When a free pair of neutral rubidium and platinum atoms (lowest-energy state found, zero impact parameter, as a function of c.m. collision energy) is calculated with scalar-relativistic ωB97M-V (remark: not checked against measurements; lacks spin-orbit coupling, which matters here), the minimum interatomic separation R_min in a collision at 1 eV is 1.942 angstrom, the minimum interatomic separation R_min in a collision at 3 eV is 1.838 angstrom, the minimum interatomic separation R_min in a collision at 10 eV is 1.655 angstrom, the minimum interatomic separation R_min in a collision at 30 eV is 1.442 angstrom and the minimum interatomic separation R_min in a collision at 100 eV is 1.183 angstrom.

When Cu segregant at the coincidence interface between Mo(110) and β-Si3N4(0001) (one impurity atom per 1.05 nm², near-coincidence match of 15:2 surface cells, in-plane rotation 19.5°, misfit accommodated by straining Si3N4 3.6% and 1.5%) is calculated with DFT-r2SCAN (remark: this method missed its lab check; an idealized interface, with no sites tried inside the Si3N4; the fracture surfaces are metastable; may not be fully relaxed), the Rice-Wang strengthening energy per solute atom (positive = strengthening, negative = embrittling), solute remaining on the Mo surface is 0.42 eV and the solute-induced change in work of separation, with the solute on the Mo side after fracture is 0.06 J/m².

We ran r2SCAN+rVV10 on N2 adsorbed on W(110), with half a layer of O in threefold hollows (2×1) (coverage 0.88 per nm², intact) and found that its min. d(N–W), adsorbate N to surface W is 2.13 angstrom and its largest change in N-N bond length on adsorption is 0.017 angstrom.

When the CH3N(CH)NH2* fragmentation step giving CH3NCH* + NH2* on an Rh(111) slab is calculated with r2SCAN+rVV10//rev-vdW-DF2 (remark: not checked against measurements; the slab's lower magnetic state isn't used), the reaction energy for separately adsorbed reactants and products is -1.42 eV.

When gaseous Zr(nBu)Cl3 is calculated with PBE0-D3(BJ), the permanent electric dipole moment is 3.09 D, the energy of the highest-lying occupied molecular orbital is -7.77 eV, the computed HOMO-LUMO separation is 5.58 eV, the zero-point vibrational correction is 325.7 kJ mol⁻¹, the S°(298 K) is 475 J/(mol K) and the harmonic frequency of the strongest IR band is 405 1/cm.

When the reaction [CHO2]* + HfCl4 → Cl* + [CHO2]HfCl3* at a full inhibitor layer of HCOOH (bound by HCOOH + OH* → CHO2* + H2O; 6.7 per nm²), less one molecule per cell, on amorphous HfO2 film surface with an areal OH density of 6.7/nm² (1.19 nm² periodic slab model) is calculated with rev-vdW-DF2//r2SCAN+rVV10 (remark: not checked against measurements; from a constrained structure, not a true saddle; one patch of a glass that a learned potential made), the transition-state energy relative to the separated reactants is -0.78 eV and the activation energy Ea referenced to the adsorbed state is 0.30 eV.

We ran DFT-r2SCAN on the γ-line for a rigid shift of 1/3[2-1-10] on the (01-11) plane of TiB2 in P6/mmm (glide plane in the 1.35 Å interlayer gap) (remark: not checked against measurements) and found that its unstable stacking energy, atoms relaxed only perpendicular to the fault plane is 4757 mJ/m², its normalised shear displacement at the peak of the γ-line, out-of-plane relaxation only is 0.5 and its ideal shear strength (atoms relaxed only normal to the slip plane) is 52.70 GPa.

We ran PW6B95-D3(BJ)//ωB97X-D3(BJ) on the post-reaction complex for the gas-phase ligand metathesis Ga(CH3)3 + SiH2Cl2 → Ga(CH3)2Cl + SiH2ClCH3 (multiplicity = 1) (remark: not checked against measurements) and found that its enthalpy change from the free reactants at 298 K is -95.5 kJ mol⁻¹.

When an O atom (bonded to 3 Ga; 3.51 Å from the defect) at interstitial H (charge +1; as a hydroxyl; nearest metals Zn at 2.3 Å, Ga at 2.5 Å, Zn at 2.6 Å, Ga at 2.7 Å and Zn at 3.4 Å) in amorphous InGaZnO4 is calculated with DFT-r2SCAN (remark: not checked against measurements; a learned potential made the glass; without the cell's charged background, about 0.2 eV higher per unit of positive charge; with the core hole its sign may differ), the O 1s XPS binding energy shift (initial-state approximation) referenced to the mean of all O sites in the defect-free film is 0.37 eV and the initial-state ΔBE(O 1s) vs. the same atom without the defect is 0.07 eV.

We ran ωB97M-V//ωB97X-D3(BJ) on the gas-phase dissociative electron attachment e⁻ + ZrCp → Zr + Cp⁻ (remark: not checked against measurements; a ground state's spin is unsure; an atom's spin-orbit lowering may be too small) and found that its thermochemical threshold Eth(0 K) is 2.20 eV.

We ran r2SCAN-D4//rev-vdW-DF2 on solid Hf(C14H20NSi2)(NMe2) (C14H20NSi2 has SMILES C[Si](C)([N-][Si](C)(C)[c-]1cccc1)[c-]1cccc1) (P21/c molecular solid, 4 f.u. in each primitive cell, hypothetical packing borrowed from the analogous zirconium compound) (remark: the same calculation in rev-vdW-DF2 missed its lab check on differences between like compounds) and found that its sublimation energy at 0 K without ZPE is 104.9 kJ mol⁻¹, its heat of sublimation at 298 K (approximated as static energy − 2RT) is 100.0 kJ mol⁻¹ and its change in D4 dispersion energy on sublimation (static, gas minus crystal) is 72.2 kJ mol⁻¹.

When the (0001) lamella of four cubic-stacked layers in BN in P6_3mc (both interfaces combined, period 55 Å) is calculated with HSE06 on r2SCAN geometries (remark: not checked against measurements), the computed band-gap shrinkage is 0.415 eV, the ΔEv relative to the perfect crystal is 0.014 eV, the E_CBM − E_CBM(perfect crystal) is -0.401 eV and the computed reference band gap, defect-free bulk is 6.521 eV.

When B at the Σ3 (112)[1-10] symmetric tilt grain boundary in fcc Ir (one solute atom per 0.72 nm²) is calculated with RPBE (remark: only its sign in r2SCAN was checked against measurements), the ΔW_sep per solute atom (Rice-Wang), solute at the most stable site of either fracture surface, negative for embrittlement is -0.33 eV.

We ran optB88-vdW//rev-vdW-DF2 on the reaction CH3CH(OH)CH2NCH2* → CH3CH(O)CH2NCH2* + H* on Ni-terminated δ-Ni2Si(100) (axes b < a < c) (remark: not checked against measurements) and found that its reaction energy for separately adsorbed reactants and products is -0.46 eV.

We ran r2SCAN-D4//ωB97X-D3(BJ) on the reactant complex of the gas-phase reaction SiCl3(CH2CH2CH3) + Si(NH2)(OSiH3)3 → SiCl2(NH2)(CH2CH2CH3) + SiCl(OSiH3)3 (singlet; second reactant: a molecular model of an amino group on oxide; surface modeled: silicon oxynitride) (remark: not checked against measurements) and found that its enthalpy change from the free reactants at 298 K is -22.1 kJ mol⁻¹.

When a free pair of neutral chlorine and iodine atoms (lowest electronic state found, positive when I carries the partial positive charge) is calculated with scalar-relativistic r2SCAN, the electric dipole moment at an internuclear distance of 0.25 Å is 4.02 D, the electric dipole moment at an internuclear distance of 0.3 Å is -0.56 D, the electric dipole moment at an internuclear distance of 0.35 Å is -3.62 D, the electric dipole moment at an internuclear distance of 0.4 Å is -3.73 D, the electric dipole moment at an internuclear distance of 0.45 Å is -3.67 D and the electric dipole moment at an internuclear distance of 0.5 Å is -3.26 D.

When Al in Fm-3m (under uniaxial strain perpendicular to (110), in-plane lattice parameters fixed) is calculated with DFT-PBEsol (remark: past the first instability in r2SCAN), the true tensile stress σ at ε = 36% is 11.4 GPa, the true tensile stress σ at ε = 39% is 11.4 GPa, the true tensile stress σ at ε = 42% is 11.5 GPa, the true tensile stress σ at ε = 45% is 11.6 GPa, the true tensile stress σ at ε = 48% is 11.7 GPa and the true tensile stress σ at ε = 51% is 11.8 GPa.

We ran B2GP-PLYP-D3(BJ)//ωB97X-D3(BJ) on gaseous Ta(NMe2)3 (name: tris(dimethylamido)tantalum) and found that its singlet–triplet electronic energy gap (ET − ES) is 0.41 eV.

We ran r2SCAN-D4//PBE0-D3(BJ) on the gas-phase reaction TiCp2Br2 → TiCp2Br + Br and found that its bond dissociation enthalpy (BDE) at 298 K is 259.9 kJ mol⁻¹.

When gaseous WOBr3⁻ (triplet, anion of: tribromooxotungsten) is calculated with ωB97X-D3(BJ), the net atomic charge of tungsten in the Hirshfeld scheme is 0.33 e, the net atomic charge of oxygen in the Hirshfeld scheme is -0.39 e, the net charge on each Br atom from Hirshfeld population analysis is -0.32 e, the W Hirshfeld spin population is 1.60, the O Hirshfeld spin population is 0.00 and the integrated spin density on each Br atom (Hirshfeld partitioning) is 0.13.

We ran r2SCAN ΔSCF on r2SCAN+rVV10 geometries on a C atom (in C4F5; bonded to 2 F and C; 3.4 Å above the adsorbate-free surface's top heavy atom) of reacted hexafluorobutadiene (split into C4F5 (on Si) and F (on Si)) on H-covered Si(100)-p(2×1) with all dimers doubly occupied (one H per dimer Si) (coverage 0.85 × 10¹⁴ cm⁻²) (remark: not checked against measurements; other products may be lower) and found that its C 1s chemical shift in the initial-state approximation, referenced to carbon bonded to 2 F and one C in the free C4F6 molecule is -0.73 eV.

We ran LAK on r2SCAN geometries on an O atom (neighbours Zn at 1.85 Å (which has 3 O), In at 2.07 Å (4 O), In at 2.17 Å (6 O); 3.17 Å from the defect) at an O vacancy (charge +1; the missing O was bonded to 1 In, 1 Ga and 1 Zn; nearest metals Ga at 1.6 Å, In at 2.3 Å, Zn at 2.6 Å, Ga at 3.4 Å and Zn at 3.5 Å) in amorphous indium gallium zinc oxide with an atomic ratio of In:Ga:Zn = 2:1:1 (remark: not checked against measurements; a learned potential made the glass; this form is never the stable one in HSE06) and found that its contact hyperfine parameter for O-17 is -38.8 MHz, its principal ¹⁷O hyperfine coupling constant of smallest magnitude is -25.9 MHz, its principal ¹⁷O hyperfine coupling constant of intermediate magnitude is -26.6 MHz and its largest-magnitude principal value of the ¹⁷O hyperfine tensor is -64.0 MHz.

When a 5-layer stack of WS2 in AbA BcB CbC AcA CbC stacking (site order: bottom to top, uppercase = anion) is calculated with HSE06 on r2SCAN+rVV10 geometries (remark: not checked against measurements), the average electrostatic potential at the atoms of layer 2 relative to those of layer 1 (layers numbered from the bottom) is -42.0 mV, the average electrostatic potential at the atoms of layer 3 relative to those of layer 2 (layers numbered from the bottom) is 0.2 mV, the average electrostatic potential at the atoms of layer 4 relative to those of layer 3 (layers numbered from the bottom) is 49.2 mV and the average electrostatic potential at the atoms of layer 5 relative to those of layer 4 (layers numbered from the bottom) is -54.3 mV.

We ran DFT-HSE06 on Sc/V co-substituted Pca2₁ ZrO2 (Sc on 6.25% of cation sites, V on 6.25% of cation sites) (fully relaxed, single Zr28Sc2V2O64 SQS) (remark: the polar phase is strongly distorted) and found that its mean static dielectric constant at fixed strain is 31.3, its clamped static relative permittivity along a (long axis) is 22.2, its κ along b (static, fixed strain) is 34.5 and its static dielectric constant parallel to the polarization axis c at constant strain is 37.3.

When H loss from CH3CH2CH2CH* to give CH3CH2CH2C* and H* on Si-terminated C49-TiSi2(021) (a axis shortest, b axis longest) is calculated with r2SCAN+rVV10//rev-vdW-DF2 (remark: the same calculation in rev-vdW-DF2 missed its lab check), the activation energy (Ea) relative to the adsorbed reactant state is 0.73 eV.

When the reaction Si-O + HCl → Si-Cl + H-O of one molecule with one Si-O bond in FSG dielectric (SiOF) with [F] = 7 at.% (Si36F8O68) (at one 1.62 Å bond picked for a low product, with the attacked Si bonded to 1 F and 3 O, and the leaving O to 2 Si at an angle of 135° to the bond) is calculated with transition-state theory on r2SCAN+rVV10 (remark: not checked against measurements; the glass is a bond-switching model; may be several orders of magnitude too high; no tunnelling or back reaction), the log10 of the reaction rate constant k in s⁻¹ at 25 °C, starting from the molecular precursor state beside the bond is -14.6 and the log10(r/s⁻¹) for the per-bond rate r at 25 °C and an equilibrium gas pressure of 1 bar is -14.8.

When gaseous MeCHO (name: acetaldehyde) is calculated with CCSD(T)//ωB97X-D3(BJ), the vertical ionisation energy (VIE) is 10.30 eV and the adiabatic ionisation energy is 10.20 eV.

When the gas-phase insertion MoCl4 + SiF2 → Mo(SiClF2)Cl3 is calculated with r2SCAN-D4//ωB97X-D3(BJ) (remark: the same calculation in ωB97M-V missed its lab check on transition metals' reaction enthalpies), the ΔrH(298 K) is -165.6 kJ mol⁻¹.

We ran HSE06 + one-dimensional multiphonon theory on a C_O center in beta-Ga2O3 in C2/m (O sublattice position coordinated by 3 Ga atoms, mean separation 1.91 Å, total spin magnetization 1 μB (charge state +3), 0 μB (charge state +2), metastable state of the +3 defect) (remark: it has rearranged away from the named sites; one charge is never the lowest (negative U); the host also self-traps holes; the repulsion is overstated; such values missed their lab check badly, and real capture can be far faster) and found that its hole-capture cross section of the +2 charge state at 300 K, direct multiphonon process is 1.7e-24 cm², its hole-capture cross section of the +2 charge state at 450 K, direct multiphonon process is 2.8e-23 cm² and its Cp (300 K, direct multiphonon capture, defect charge q = +2 before capture) is 1e-17 cm³/s.

We ran ωB97M-V//ωB97X-D3(BJ) on the gas-phase dissociation Mo(iPrCp)H2⁻ → MoH2⁻ + iPrCp (remark: not checked against measurements; a ground state's spin is unsure) and found that its dissociation energy at 0 K is 3.60 eV.

We ran r2SCAN+rVV10 on Y/Nb co-substituted Pca2₁ ZrO2 (Y on 6.25% of cation sites, Nb on 6.25% of cation sites) ((001) epitaxial film, 0% biaxial strain, alloy modeled by one Zr28Y2Nb2O64 SQS) and found that its mean net Bader charge of Y is 2.25 e, its mean net Bader charge of Zr is 2.69 e, its mean net Bader charge of Nb is 2.88 e and its mean net Bader charge of O is -1.34 e.

We ran binary-encounter-Bethe (BEB) theory on Hartree-Fock orbitals with an ωB97M-V threshold on gaseous BH2(NMe3) (name: dihydrido(trimethylamine)boron) (remark: not checked against measurements) and found that its maximum total electron-impact ionization cross section is 13.6 Å² and its electron kinetic energy at the ionisation cross-section peak (E_peak) is 71 eV.